Ce at the Mg position (Ce_Mg) in MgGa2GeN4 (I-42m, #121) (under the most favorable growth conditions for the defect) was studied in r2SCAN with HSE06 band edges (remark: further charges may be stable), where its ΔHf (EF = E_VBM + Eg/2) equals 2.12 eV.
F at the O position (F_O) in BaCaO2 (Pnma, #62) (4c position, (x, y, z) = (0.16, 0.25, 0.75), growth chemical potentials minimizing the defect's E_form) was studied in r2SCAN with HSE06 band edges (remark: further charges may be stable), where its ΔHf (EF = E_VBM + Eg/2) equals -0.89 eV.
Within r2SCAN+rVV10 with HSE06 band edges, N at the Te position (N_Te) in Ba6Te3SeS2 (C2/m, #12) (4g site at (0, 0.34, 0), under growth conditions most favorable to the defect) is found to have a ΔHf (EF = E_VBM + Eg/2) of 2.24 eV.
A Mg antisite on the Sr site (Mg_Sr) in SrMg2As2 (P-3m1, #164) (under the most favorable growth conditions for the defect) was studied in r2SCAN+rVV10 with HSE06 band edges, where its ΔHf (EF = E_VBM + Eg/2) equals 0.58 eV.
Sm on Y's site in Y2ZnO4 (C2/m) (site 4i at 0.34 0 0.19, in the growth that favours it most) was studied in r2SCAN with HSE06 band edges (remark: further charges may be stable), where its ΔHf (EF = E_VBM + Eg/2) equals 0.03 eV.
Within r2SCAN with HSE06 band edges, La at the Sr position (La_Sr) in SrBi6O4(PO4)4 (P-1, #2) (under the most favorable growth conditions for the defect) is found to have a ΔHf (EF = E_VBM + Eg/2) of -0.96 eV.
Within r2SCAN with HSE06 band edges, a Mg antisite on the Si site (Mg_Si) in bridgmanite (MgSiO3) (under the most favorable growth conditions for the defect) (remark: further charges may be stable) is found to have a ΔHf (EF = E_VBM + Eg/2) of -1.46 eV.
Within r2SCAN with HSE06 band edges, a N vacancy (V_N) in Li8N2Se (I41md, #109) (under the most favorable growth conditions for the defect) is found to have a ΔHf (EF = E_VBM + Eg/2) of 0.79 eV.
Within r2SCAN with HSE06 band edges, Co at the Cu position (Co_Cu) in Cu2In2Se3S (C2, #5) (under the most favorable growth conditions for the defect) (remark: further charges may be stable) is found to have a ΔHf (EF = E_VBM + Eg/2) of 0.01 eV.
Within r2SCAN+rVV10 with HSE06 band edges, vanadium at the Hg position in HgBeTe2 (I-42d, #122) (under the most favorable growth conditions for the defect) (remark: further charges may be stable) is found to have a ΔHf (EF = E_VBM + Eg/2) of 1.09 eV.
Te at the Sb position (Te_Sb) in InSb-I (under the most favorable growth conditions for the defect) was studied in r2SCAN+rVV10 with HSE06 band edges (remark: further charges may be stable), where its ΔHf (EF = E_VBM + Eg/2) equals 0.02 eV.
Al at the Mg position (Al_Mg) in MgZn2N2 (P-3m1, #164) (reservoirs: phases into which the host would decompose) was studied in r2SCAN with HSE06 band edges, where its ΔHf (EF = E_VBM + Eg/2) equals 1.65 eV.
F on O's site in CsK2Ho(PO4)2 (P-3m1) (site 2d at 1/3 2/3 0.92, in the growth that favours it most) was studied in r2SCAN with HSE06 band edges, where its ΔHf (EF = E_VBM + Eg/2) equals 0.72 eV.
Fe at the Li position (Fe_Li) in alpha-Li5AlO4 (8c position, (x, y, z) = (0.17, 0.62, 0.61), growth chemical potentials minimizing the defect's E_form) was studied in r2SCAN with HSE06 band edges, where its ΔHf (EF = E_VBM + Eg/2) equals 1.30 eV.
Within r2SCAN+rVV10 with HSE06 band edges, interstitial Se in MgZnSe2 (Pmn21) (in the growth that favours it most) is found to have a ΔHf (EF = E_VBM + Eg/2) of 1.89 eV.
Within r2SCAN+rVV10 with HSE06 band edges, La at the Hg position (La_Hg) in MgHgTe2 (I-42d, #122) (under the most favorable growth conditions for the defect) is found to have a ΔHf (EF = E_VBM + Eg/2) of 1.47 eV.